Simulation summary

r2SCAN meta-GGA run on am-InGaZnO₄, In atom (bonded to 5 O; 3.92 Å from the defect) at interstitial H (charge -1; as H on metal; nearest metals Zn at 1.6 Å, Zn at 1.7 Å, In at 3.2 Å, In at 3.2 Å and Ga at 3.3 Å) (remark: such values missed their lab check, which had only other elements; a learned potential made the glass; usually not the lowest form at this charge) finished: quadrupole coupling C_Q of ¹¹⁵In = -250 MHz, field-gradient asymmetry η = 0.20